{"compound": "SrI2", "space_group": "Fm-3m", "method": "r2SCAN+rVV10", "ρ [g/cm³]": 4.48, "energy relative to the most stable decomposition products [meV per atom]": 53, "cohesive energy E_c [eV atom⁻¹]": 3.51, "experiment": "SrI2 (Pbca): density = 4549 kg/m³ (298 K), cohesive energy = 3.23 eV per atom (heats of formation)"}
{"compound": "LiBi(CO3)2", "space_group": "Pmn21", "method": "r2SCAN meta-GGA", "ρ [g/cm³]": 4.97, "energy relative to the most stable decomposition products [meV per atom]": 71, "cohesive energy E_c [eV atom⁻¹]": 5.15}
{"compound": "Y₃PdC", "space_group": "Cmcm, No. 63", "method": "r2SCAN meta-GGA", "ρ [g/cm³]": 5.83, "cohesive energy E_c [eV atom⁻¹]": 5.35}
{"compound": "CaY₂H₄O₂", "space_group": "I4/mmm, No. 139", "method": "r2SCAN meta-GGA", "ρ [g/cm³]": 3.55, "energy relative to the most stable decomposition products [meV per atom]": 43, "cohesive energy E_c [eV atom⁻¹]": 4.67}
{"compound": "Ge₂SiH", "space_group": "P1, No. 1", "method": "r2SCAN+rVV10", "ρ [g/cm³]": 4.02, "energy relative to the most stable decomposition products [meV per atom]": 29, "cohesive energy E_c [eV atom⁻¹]": 3.79}
{"compound": "Zr₃Se₄", "space_group": "P6₃/m, No. 176", "method": "r2SCAN meta-GGA", "ρ [g/cm³]": 5.48, "energy relative to the most stable decomposition products [meV per atom]": 20, "cohesive energy E_c [eV atom⁻¹]": 5.44, "DOS at the Fermi level [per eV per atom]": 0.23}
{"compound": "CsBa₂SnS₄Cl", "space_group": "P2₁/c, No. 14", "method": "r2SCAN+rVV10", "ρ [g/cm³]": 4.15, "energy relative to the most stable decomposition products [meV per atom]": -18, "cohesive energy E_c [eV atom⁻¹]": 4.35, "experiment": "CsBa2SnS4Cl (α, monoclinic): density = 4.182 g/cm³ (calculated from X-ray cell)"}
{"compound": "NaYF₄", "space_group": "P3, No. 143", "method": "r2SCAN+rVV10", "ρ [g/cm³]": 4.39, "energy relative to the most stable decomposition products [meV per atom]": -35, "cohesive energy E_c [eV atom⁻¹]": 5.56, "experiment": "NaYF4 (β, fluorite structure, Fm-3m): density = 3.87 g/cm³ (298 K)"}
{"compound": "LiIrPtAl", "space_group": "F4̄3m, No. 216", "method": "r2SCAN meta-GGA", "ρ [g/cm³]": 13.59, "cohesive energy E_c [eV atom⁻¹]": 5.34, "DOS at the Fermi level [per eV per atom]": 0.228}
{"compound": "Cs₂AgPdI₅", "space_group": "Pmm2, No. 25", "method": "r2SCAN+rVV10", "ρ [g/cm³]": 5.04, "energy relative to the most stable decomposition products [meV per atom]": 20, "cohesive energy E_c [eV atom⁻¹]": 2.76}
{"compound": "HfCuGe", "space_group": "I4/mmm, No. 139", "method": "r2SCAN meta-GGA", "ρ [g/cm³]": 10.96, "energy relative to the most stable decomposition products [meV per atom]": -54, "cohesive energy E_c [eV atom⁻¹]": 5.26, "DOS at the Fermi level [per eV per atom]": 0.24}
{"compound": "Li₄H₃", "space_group": "R3̄m, No. 166", "method": "rev-vdW-DF2", "ρ [g/cm³]": 0.76, "energy relative to the most stable decomposition products [meV per atom]": 26, "DOS at the Fermi level [per eV per atom]": 0.08}
{"compound": "NaBF₄", "space_group": "F4̄3m, No. 216", "method": "r2SCAN meta-GGA", "ρ [g/cm³]": 2.14, "cohesive energy E_c [eV atom⁻¹]": 4.83, "experiment": "NaBF4 (orthorhombic, Cmcm): density = 2.47 g/cm³ (293 K)"}
{"compound": "CaPtSi", "space_group": "P2₁/c, No. 14", "method": "r2SCAN meta-GGA", "ρ [g/cm³]": 7.33, "energy relative to the most stable decomposition products [meV per atom]": 23, "cohesive energy E_c [eV atom⁻¹]": 5.19, "DOS at the Fermi level [per eV per atom]": 0.21}
{"compound": "Ca2Tl5Bi", "space_group": "I4/mmm", "method": "r2SCAN meta-GGA", "ρ [g/cm³]": 9.42, "energy relative to the most stable decomposition products [meV per atom]": 65, "cohesive energy E_c [eV atom⁻¹]": 2.44, "DOS at the Fermi level [per eV per atom]": 0.49}
{"compound": "La₂IrIn₈", "space_group": "P4/mmm, No. 123", "method": "r2SCAN meta-GGA", "ρ [g/cm³]": 8.31, "energy relative to the most stable decomposition products [meV per atom]": -2, "cohesive energy E_c [eV atom⁻¹]": 3.66, "DOS at the Fermi level [per eV per atom]": 0.37}
{"compound": "NaCu₂SbS₄", "space_group": "I4̄2m, No. 121", "method": "r2SCAN meta-GGA", "ρ [g/cm³]": 3.84, "energy relative to the most stable decomposition products [meV per atom]": 58, "cohesive energy E_c [eV atom⁻¹]": 3.39}
{"compound": "FeTe", "space_group": "Amm2, No. 38", "method": "r2SCAN meta-GGA", "ρ [g/cm³]": 7.06, "energy relative to the most stable decomposition products [meV per atom]": 192, "DOS at the Fermi level [per eV per atom]": 0.65, "experiment": "FeTe (P4/nmm): density = 6.8 g/cm³"}
{"compound": "ZnIBr", "space_group": "I2₁2₁2₁, No. 24", "method": "r2SCAN+rVV10", "ρ [g/cm³]": 4.60, "cohesive energy E_c [eV atom⁻¹]": 2.37}
{"compound": "CsTaB2O6", "space_group": "Pmn21", "method": "r2SCAN meta-GGA", "ρ [g/cm³]": 4.90, "energy relative to the most stable decomposition products [meV per atom]": -19, "cohesive energy E_c [eV atom⁻¹]": 6.60}
{"compound": "Na₂MgPt₃", "space_group": "R3̄m, No. 166", "method": "r2SCAN meta-GGA", "ρ [g/cm³]": 10.04, "cohesive energy E_c [eV atom⁻¹]": 4.00, "DOS at the Fermi level [per eV per atom]": 0.34}
{"compound": "Na2LiSbSe3", "space_group": "P213", "method": "r2SCAN meta-GGA", "ρ [g/cm³]": 3.90, "energy relative to the most stable decomposition products [meV per atom]": 37, "cohesive energy E_c [eV atom⁻¹]": 2.96}
{"compound": "Zn₂GaTe₃I", "space_group": "Cm, No. 8", "method": "r2SCAN meta-GGA", "ρ [g/cm³]": 5.34, "energy relative to the most stable decomposition products [meV per atom]": 11, "cohesive energy E_c [eV atom⁻¹]": 2.52}
{"compound": "AlTeBr3Cl4", "space_group": "R3", "method": "r2SCAN+D4", "ρ [g/cm³]": 2.60}
{"compound": "Rb₃In₈", "space_group": "I4/mmm, No. 139", "method": "r2SCAN+rVV10", "ρ [g/cm³]": 5.37, "energy relative to the most stable decomposition products [meV per atom]": 34, "cohesive energy E_c [eV atom⁻¹]": 2.36, "DOS at the Fermi level [per eV per atom]": 0.49}
{"compound": "MgZrO3", "space_group": "R3c", "method": "r2SCAN+rVV10", "ρ [g/cm³]": 4.76, "energy relative to the most stable decomposition products [meV per atom]": 55, "cohesive energy E_c [eV atom⁻¹]": 6.70}
{"compound": "DyPt₃Be₂", "space_group": "P6/mmm, No. 191", "method": "r2SCAN meta-GGA", "ρ [g/cm³]": 14.29, "energy relative to the most stable decomposition products [meV per atom]": -57, "DOS at the Fermi level [per eV per atom]": 0.22}
{"compound": "BiF₄", "space_group": "Cmcm, No. 63", "method": "r2SCAN+rVV10", "ρ [g/cm³]": 6.58, "cohesive energy E_c [eV atom⁻¹]": 3.35, "DOS at the Fermi level [per eV per atom]": 0.362}
{"compound": "La₃SiBr₃", "space_group": "Pm3̄m, No. 221", "method": "r2SCAN+rVV10", "ρ [g/cm³]": 5.05, "energy relative to the most stable decomposition products [meV per atom]": 63, "cohesive energy E_c [eV atom⁻¹]": 4.79, "DOS at the Fermi level [per eV per atom]": 0.40}
{"compound": "KLi₆TaO₆", "space_group": "R3̄m, No. 166", "method": "r2SCAN meta-GGA", "ρ [g/cm³]": 4.27, "energy relative to the most stable decomposition products [meV per atom]": -29, "cohesive energy E_c [eV atom⁻¹]": 4.91}
{"compound": "PbGeTeO6", "space_group": "P312", "method": "r2SCAN+rVV10", "ρ [g/cm³]": 6.85, "energy relative to the most stable decomposition products [meV per atom]": -16, "cohesive energy E_c [eV atom⁻¹]": 4.47}
{"compound": "LiAlSi₂S₆", "space_group": "Fdd2, No. 43", "method": "r2SCAN meta-GGA", "ρ [g/cm³]": 2.09, "energy relative to the most stable decomposition products [meV per atom]": 63, "cohesive energy E_c [eV atom⁻¹]": 4.21}